DFT results

We ran r²SCAN+rVV10 on an isolated slab with 6 metal-atom layers built from bulk antipolar Pbca ZrO2 in the (100) orientation (Miller indices referred to a 10.1 × 5.3 × 5.1 Å cell, 1 NH3 adsorbed per 27 Å² surface cell on each side) (remark: not checked against measurements) and found that its average M–NH3 bond length for surface NH3 coordinated to 1 cation is 2.35 Å, its average q_Bader of surface NH3 bound to 1 cation is 0.06 e, its average bond length d_avg of surface O coordinated to 2 metal atoms is 2.01 Å, its mean Bader charge q_B of μ_2-O at the surface is -1.27 e, its average bond length d_avg of surface O coordinated to 4 metal atoms is 2.23 Å and its mean Bader charge q_B of μ_4-O at the surface is -1.37 e.